| formula | case | functional | remark | result |
|---|---|---|---|---|
| surface reaction WO₂Cl₂_ad → WO₂Cl_ad + Cl_ad on Si-terminated WSi₂(112) (tetragonal phase) in the presence of 18.5 coadsorbed W per nm² | surface cell area 1.24 nm² | rev-vdW-DF2 | this method missed its lab check on clean surfaces' barriers; the surface itself rearranges; an adsorbed state may be short-lived; it may split as it lands; the layer is metastable | forward barrier E_a,fwd, referenced to the adsorbed reactant 0.34 eV |
| the reaction CH3CH2OH* → CH2CH2OH* + H* on Rh(111) precovered with 1.9 (MeCp) per nm² | 1.57 nm² cell | r2SCAN+rVV10//rev-vdW-DF2 | the same calculation in rev-vdW-DF2 missed its lab check on clean surfaces' barriers; the slab's lower magnetic state isn't used | forward barrier E_a,fwd, referenced to the adsorbed reactant 0.68 eV; reverse E_a relative to isolated adsorbed products 0.78 eV |
| the reaction CH3CH2CH2* → CH3CHCH2* + H* on Si-terminated Mo5Si3(110) | - | optB88-vdW//rev-vdW-DF2 | the same calculation in rev-vdW-DF2 missed its lab check | forward barrier E_a,fwd, referenced to the adsorbed reactant 1.16 eV |
| CH₃N(CH₂)CH₂CH₂N(CH₃)CH₃* → CH₃N(CH₃)CH₂CH₂N(CH₂)CH₂* + H* on Co/Si-terminated CoSi₂(110) | - | optB88-vdW//rev-vdW-DF2 | the same calculation in rev-vdW-DF2 missed its lab check; the barrier may be too low, as DFT didn't follow the whole path | forward barrier E_a,fwd, referenced to the adsorbed reactant 1.18 eV |